Computed values

HSE06 gives the (100) surface of Cs2CuMnCl6 (I4/mmm) (14.4 Å film) an E_vac − EF of 5.85 eV. PBEsol predicts that the zeta-V4C3 (10-11) surface (12.5 Å film) has an E_vac − EF of 4.75 eV. HSE06 predicts that the Zr6NbRh5 (001) surface (Immm) (20.6 Å film) has an E_vac − EF of 4.01 eV. optB88-vdW gives the VCoSi (11-20) surface (P6_3mc) (3.9 Å film) an E_vac − EF of 4.62 eV.